Computed values

With PBEsol ΔSCF on r2SCAN+rVV10 geometries, we obtain for a surface Co atom (bonded to 9 Co, and to Mo of the adsorbate; level with the adsorbate-free surface's top heavy atom) beside reacted MoO2Cl2 (split into ClMoO2 (on Co) and Cl (on Co)) on bare (0001)-oriented cobalt surface (1.19 nm⁻² coverage) (remark: its lab check passed, but had no case like this; its calibration, in a metal, may not carry over; other products may be lower; about the mean of a spin-split line) a Co 2p3/2 binding energy (referenced to the Fermi level, calibrated to one measured line) of 778.44 eV. Calculations on a surface Co atom (bonded to 7 Si, and to Sn of the adsorbate; 0.3 Å below the adsorbate-free surface's top heavy atom) beside intact adsorbed Sn(NMe2)4 on bare CoSi2(111), ending in a Si-Co-Si trilayer (coverage 0.91 per nm²) with r2SCAN ΔSCF on r2SCAN+rVV10 geometries (remark: its lab check passed, but had no case like this; partly dissociated, with a bond stretched by over 18%; its calibration, in a metal, may not carry over; at best metastable, as a reacted form is lower) yield a Co 2p3/2 binding energy (referenced to the Fermi level, calibrated to one measured line) of 778.47 eV.